[PBEsol] Cd2HgSe2S in Cm (remark: doubtful: the gap is so narrow that the bands may be crossed or inverted): calculated bandgap = 0.08 eV
[DD-r2SCANH] ordered In2Si1.5Ge0.5O7 in Pm: calculated min. direct gap = 5.582 eV
[r²SCAN] CdPt3O6 in Cmmm: bulk modulus = 219 GPa
[r2SCAN+D3(BJ)-ATM] Ca4AsSeSCl in I-4m2, +1% uniaxial deformation along [100] (remark: without LO-TO splitting): highest Γ-point phonon frequency = 235 1/cm
[optB86b-vdW] Ni3Ag2AuIn6 in R-3 (remark: doubtful: it includes the strain energy of another functional's geometry): alloy formation enthalpy from the P-3m1 parent compounds NiAuIn2 and NiAgIn2 = 0.749 meV atom⁻¹
[OFR2] FeNi5 in P-6m2: DOS near EF (about ±0.2 eV) = 1.300 states/eV per atom, spin polarization ratio near the Fermi energy = -74.81 %, largest on-site spin moment = 2.553 μ_B
[r²SCAN] Rb4HCl2Br in P2/m, -1% uniaxial strain along [100]: calculated bandgap = 3.98 eV
[r2SCAN+SOC] HfZrGa in P4/nmm: DOS near EF (about ±0.2 eV) = 0.860 states/eV per atom
[sX-LDA] MgCd4Se5 in I-4m2: calculated bandgap = 1.54 eV
[PET-MAD-S 1.6 (machine-learned potential)] PbMg3Se2Te2 in Amm2: formation energy = -1.04 eV/atom
[PBEsol] ScAl4Sb3P2 in P1: formation energy = -0.30 eV/atom
[r²SCAN] Sc7In in Fm-3m: average volume per atom = 24.3 Å3/atom
[HSE06] Ga2Al2N3P in Cmm2, (001)-plane biaxial strain: +1.5%: calculated min. direct gap = 0.974 eV
[HSE06] PbGe3 in Cmcm (remark: doubtful: it includes the strain energy of another functional's geometry): formation energy = 0.17 eV/atom
[r2SCAN+rVV10] In2GeSb2Te7 in P-3m1: frequency of the lowest Γ-point optical mode (negative values denote imaginary frequencies) = -49.83 1/cm
[MGGAC] ScAsS3Se in P1, on the lattice of GaAsS3Se: calculated bandgap = 1.75 eV
[PBEsol] Sc3Ni2Hg in P4/mmm: single-crystal elastic constant C33 = 142.7 GPa, single-crystal elastic constant C44 = 53.97 GPa, ν_VRH = 0.314, polycrystalline longitudinal elastic wave velocity vl = 4.755 km s⁻¹, aggregate shear-wave velocity VS = 2.476 km s⁻¹, Debye temperature derived from elastic moduli = 320.5 K
[PBEsol] Cu2ScGaSe4 in I-42m: average volume per atom = 22.5 Å3/atom
[OFR2] In2MnZnF6 in Fm-3m, (110)-plane biaxial strain: +2%: calculated bandgap = 1.89 eV
[LDA] ordered NaMgSb0.5As0.5 in P4/nmm, superlattice, 2/2 stacking (remark: doubtful: it includes the strain energy of another functional's geometry): formation energy = -0.57 eV/atom
[SevenNet-l3i5+D3(BJ) (machine-learned potential)] BiSeCl in Pmmn: average volume per atom = 29.2 Å3/atom
[r²SCAN] BaVN3 in Cmcm, P = 16 GPa: maximum first-shell Ba–neighbour separation r_max = 2.911 Å, volume change = -12.27 %
[r²SCAN] TiPtO4 in I41md: calculated bandgap = 1.03 eV
[PBEsol+SOC] Co2Ni4In2BC in I4/mmm: net spin moment = 0.13 μB per atom